## Hg$_{3}$Te$_{2}$Br$_{2}$ [I2$_{1}$3, No. 199]
HSE06+D3 results
formation energy per atom: -0.41 eV per atom